With r2SCAN meta-GGA, we obtain for cadmium substituting for silver in Ag3VS3Se (R3m, #160) (sublattice concentration 1/12) a substitution energy of -0.6 eV.

With r2SCAN+rVV10, we obtain for nickel substituting for rhodium in C15 LuRh2 (sublattice concentration 1/16) a substitution energy of 0.4 eV.

Calculations on the Ru-Rh-Co compound RuRh2Co (P4/mmm, #123) with PBEsol+DMFT yield a largest lasting moment of a d shell in the paramagnet of 1.002 μB and a largest instantaneous moment of a d shell of 1.727 μB.

Calculations on ordered CaIn0.5Ga0.5N (P4mm, #99) with DFT (PBEsol) yield a volume of 17 Å³ per atom.

With SevenNet-0 (machine-learned potential), we obtain for a neutral oxygen self-interstitial in YBiO2F2 (P-4m2, #115) (vs. pure elements, 24 atoms/cell) a formation energy of 1.1 eV.

With r2SCAN meta-GGA, we obtain for the (10-11) facet of Ti-Pd-Sn compound Ti2Pd2Sn (R-3m, #166) (11.1 Å thick film) a density of states within about 0.2 eV of the Fermi level of 0.591 states/eV per atom, a spin polarisation near the Fermi level of 32.13 % and a largest spin moment on one atom of 1.261 μB.

Calculations on the (110) facet of Sr-Au-Sn compound Sr3Au2Sn (P4/mmm, #123) (5.4 Å thick film) with PET-OMat-S (machine-learned potential) yield a surface energy of 0.4 J/m².

With HSE06 hybrid DFT, we obtain for a neutral aluminum antisite on the cobalt site in Zr-Co-Pd-Al compound Zr3Co2PdAl3 (P31m, #157) (vs. pure elements, 27 atoms/cell) (remark: doubtful: it includes the strain energy of another functional's geometry) a formation energy of -0.7 eV.